First-principles data

## thorium ditelluride (P-62m)
r2SCAN+D4 results
mean atomic volume: 31.4 A^3/atom

## Mg2Pd7CdB2 (Cmmm)
r2SCAN results
ρ_calc: 8.73 g/cm³
decomposition energy (negative if stable): 62 meV/atom
cohesive energy Ec: 4.26 eV per atom
DOS(EF): 0.35 per eV per atom

## NaTl2Cd(PO4)3 (C2/c)
HSE06 results
computed minimum direct band gap: 3.41 eV
computed SOC-corrected band gap: 3.34 eV

## Ag3Al5S9 (P21)
r2SCAN+rVV10 results
computed energy band gap: 2.44 eV

## CsSe4S5 (P-1)
r2SCAN+rVV10 results
ρ_calc: 3.50 g/cm³
decomposition energy (negative if stable): 46 meV/atom
cohesive energy Ec: 2.93 eV per atom

## monoclinic Cu2SiS3(010) slab, slab: large
the study of adsorption in HSE06 (starting from r2SCAN's structures) results
H adsorption energy (HSE06): -0.93 eV

## KLi2P (Pmmn), neutral K vacancy
r2SCAN results
vacancy-induced change in total magnetic moment: 0.00 μ_B

## Na16Li4H2(CH3)(CN2)8(NH2) (P1)
derived from HSE06, and from the study of self-trapping (r2SCAN+rVV10, with the carrier's self-interaction removed), with any spin-orbit correction results
computed Eg (incl. any SOC shift) − STH level depth: 1.66 eV

## NbO2(NO3) (P-1)
HSE06 results
computed minimum direct band gap: 4.44 eV
computed SOC-corrected band gap: 3.88 eV

## lutetium magnesium oxide Lu2Mg2O5 (Cmcm)
r2SCAN results
incompressibility: 155 GPa

## Rh2Ge3Te3 (R-3)
r2SCAN+rVV10 results
computed energy band gap: 0.45 eV

## yttrium metaphosphate (C2221)
r2SCAN results
formation energy per atom: -2.72 eV per atom

## Li11Ti24N36 (Pmmm)
PBEsol results
shear modulus: 152 GPa
tensile modulus: 371 GPa

## titanium tin tantalum oxide Ti3Sn8TaO16 (C222), (100) slab
r2SCAN+U results
specific surface energy: 0.24 J/m2

## cesium tantalum phosphide Cs3TaP8 (I4/mcm)
vdW-DF-cx results
mean atomic volume: 32.1 A^3/atom

## Na2ScSbTe4 (P2/m)
r2SCAN+rVV10 results
shear modulus: 22 GPa
tensile modulus: 55 GPa